r²SCAN predicts that bcc Mo Σ5 (210)[001] symmetrical tilt grain boundary with Hf impurity (solute on the most highly compressed Mo site, 0.89 nm² of boundary per solute atom) (remark: this method missed its lab check) has a segregation energy from a substitutional site in bulk Mo (negative if bound) of 0.08 eV.